When Sn5Co6Dy3 (space group Immm) is calculated with r2SCAN meta-GGA, the net moment of the non-4f electrons is 0.00 μB per formula unit. When PuNi3-type Ni3Pr is calculated with r2SCAN meta-GGA, the net moment of the non-4f electrons is 0.53 μB per formula unit, the magnetization excluding 4f moments is 0.10 T and the Fermi-level spin polarization in percent (4f moments excluded) is -39. When Tb2Ti3Ge4 (space group Pnma) is calculated with r2SCAN meta-GGA, the net moment of the non-4f electrons is 2.4 μB per formula unit, the magnetization excluding 4f moments is 0.16 T and the Fermi-level spin polarization in percent (4f moments excluded) is -2. We ran r2SCAN meta-GGA on ScTbGe (space group I4/mmm) and found that its net moment of the non-4f electrons is 0.90 μB per formula unit, its magnetization excluding 4f moments is 0.15 T and its Fermi-level spin polarization in percent (4f moments excluded) is 48. We ran r2SCAN meta-GGA on PuPmRb2O6 (space group Fm-3m) and found that its net moment of the non-4f electrons is 0.00 μB per formula unit. We ran r2SCAN meta-GGA on In9Ni4Pr11 (space group Cmmm) and found that its net moment of the non-4f electrons is 0.00 μB per formula unit. When Nd3FeGaSe7 (space group P63) is calculated with r2SCAN meta-GGA, the net moment of the non-4f electrons is 0.00 μB per formula unit. We ran r2SCAN meta-GGA on RuSm3O7 (space group Amm2) and found that its net moment of the non-4f electrons is 0.00 μB per formula unit. When Er-123 (Cu3ErBa2O7) is calculated with r2SCAN meta-GGA, the net moment of the non-4f electrons is 0.00 μB per formula unit. When PuPmO4 (space group R-3m) is calculated with r²SCAN+U, the net moment of the non-4f electrons is 3 μB per formula unit and the magnetization excluding 4f moments is 0.44 T. We ran r2SCAN meta-GGA on Sm3Cu2CmO8 (space group P4mm) and found that its net moment of the non-4f electrons is 0.00 μB per formula unit. We ran r2SCAN meta-GGA on Co2PrAs2 (space group I4/mmm) and found that its net moment of the non-4f electrons is 1.91 μB per formula unit, its magnetization excluding 4f moments is 0.27 T and its Fermi-level spin polarization in percent (4f moments excluded) is 5. When BaHo2CoO5 (space group Pnma) is calculated with r²SCAN+U, the net moment of the non-4f electrons is 0.00 μB per formula unit. When Ba2SmUS6 (space group P21/c) is calculated with r²SCAN+rVV10, the net moment of the non-4f electrons is 0.00 μB per formula unit. We ran r²SCAN+U on Cr2YHoO8 (space group F222) and found that its net moment of the non-4f electrons is 2 μB per formula unit and its magnetization excluding 4f moments is 0.15 T. We ran r²SCAN+rVV10 on PaHo3K3S8 (space group R-3m) and found that its net moment of the non-4f electrons is 0.00 μB per formula unit. When NpNd3Tl3S8 (space group R-3m) is calculated with r²SCAN+rVV10, the net moment of the non-4f electrons is 0.00 μB per formula unit. We ran r2SCAN meta-GGA on ErCr2Si2 (space group I4/mmm) and found that its net moment of the non-4f electrons is 0.00 μB per formula unit. When PrBr2 (space group R3m) is calculated with r²SCAN+rVV10, the net moment of the non-4f electrons is 1 μB per formula unit and the magnetization excluding 4f moments is 0.12 T. When Ga8FeHo2 (space group P4/mmm) is calculated with r2SCAN meta-GGA, the net moment of the non-4f electrons is 0.00 μB per formula unit. When Mn2SmSi2 (space group I4/mmm) is calculated with r2SCAN meta-GGA, the net moment of the non-4f electrons is 0.00 μB per formula unit. When Mn2Nd2BaO7 (space group I4/mmm) is calculated with r²SCAN+U (remark: 4f levels left out), the net moment of the non-4f electrons is 8 μB per formula unit, the magnetization excluding 4f moments is 0.59 T and the Fermi-level spin polarization in percent (4f moments excluded) is 100. When Os7Tm4Ge6 (space group Im-3m) is calculated with r2SCAN meta-GGA, the net moment of the non-4f electrons is 0.97 μB per formula unit, the magnetization excluding 4f moments is 0.040 T and the Fermi-level spin polarization in percent (4f moments excluded) is -18. When PrNi9In2 (space group P4/mbm) is calculated with r2SCAN meta-GGA, the net moment of the non-4f electrons is 0.00 μB per formula unit.